[r²SCAN+rVV10] AsH3 adsorbed on amorphous SiO2 with 4.1 OH per nm², coverage 0.69 per nm², intact (remark: one small patch, and a learned potential made the glass; the surface is metastable, as it has a lower form): E_def(surface) = 0.02 eV, distortion energy of the adsorbate, E_dist,ads = 0.01 eV, interaction energy of the strained adsorbate and surface in the distortion/interaction analysis = -0.45 eV, Ec^nl contribution to E_ads = -0.16 eV, adsorption-induced change in zero-point energy = 0.05 eV, highest harmonic ν̃ of the adsorbate = 2266 cm^-1